Simulation summary

* interstitial C near the interface of SiO2 on 4H-SiC(11-20), 0.7 Å into the amorphous SiO2 from interface 2, bonded to 1 C + 1 O at charge +2, bonded to 1 C + 1 O + 1 Si at charge -2: HSE06 (remark: one site in one model; a metastable level; this method missed its lab check) optical charge-transition level from charge +1 to 0, relative to the 4H-SiC VBM 1.50 eV, Franck-Condon shift in the final state of the +1 → 0 charge transition 1.16 eV, optical charge-transition level from charge 0 to +1, relative to the 4H-SiC VBM -0.04 eV, Franck-Condon shift in the final state of the 0 → +1 charge transition 0.38 eV, ΔQ (+1/0) 1.7 amu^½ Å